Calculated properties

a mean-field microkinetic model on RPBE//rev-vdW-DF2 (worse than guessing on published processes) run on ruthenium thermal ALD on the Ru(10-11) surface by alternating Ru(Me-amd)2(CO)2 and H2O pulses, doses: 10 Pa for 2 s then 100 Pa for 10 s, with 5 s purges, Me-amd: N,N'-dimethylacetamidinate (remark: this model missed its lab check; the precursor already loosens a ligand as it lands; the model has no sink for the precursor's carbon, so any that stays limits growth; no growth of Ru, with solid C favoured; that may be false, as this functional puts deposition too far uphill) finished: net Ru loading per cycle at T = 100 °C = 0.00 atoms/nm²